DFT results

[r²SCAN+U] bonshtedtite (Na3Fe(CO3)(PO4)): bulk modulus = 72 GPa
[r²SCAN+U] Al2VO5 [C2/c]: bulk modulus = 233 GPa